| compound | space group | theory | nearest neighbours (Ag–Cl) [Å] | nearest neighbours (Na–Cl) [Å] | nearest neighbours (K–Cl) [Å] |
|---|---|---|---|---|---|
| K₄Na₃AgCl₈ | R3̄m, #166 | r2SCAN+rVV10 | 2.82 | 2.83 | 3.06 |